Simulation summary

formula  case  functional  remark  Cl 2p3/2 core ionization energy (relative to the vacuum level of the surface with no adsorbate, calibrated using one experimental peak) [eV]
bare β-Si3N4(0001)  Cl atom (bonded to Si, and to Si of the surface; Cl-Si 2.22 Å, Cl-surface Si 2.25 Å; one of 2 alike) of intact adsorbed SiHCl3, coverage 0.67 per nm²  HSE06 ΔSCF on r2SCAN+rVV10 geometries  its lab check passed, but had no case like this; the surface is metastable, as it has a lower form; at best metastable, as a reacted form is lower  206.59
SH- and H-passivated Ge(100)-2×1 (one of each per dimer, SH lining one side of the row and H the other)  Cl atom (in Cl3Ti; bonded to Ti; accepting an H bond from S; one of 3 alike) of the adsorbed product of the step S-H* + TiCl4 → S-TiCl3* + HCl, adsorbed at an areal density of 0.78/nm²  PBEsol ΔSCF on r2SCAN+rVV10 geometries  its lab check passed, but had no case like this; the product may have lower forms; less sure, as electrons probably drifted into a level that the hole pulls down  204.09